Calculated properties

orthorhombic Th$_{3}$CoSi$_{2}$ [Pnma, #62] was studied in DFT-r2SCAN, where its bulk modulus B equals 84 GPa.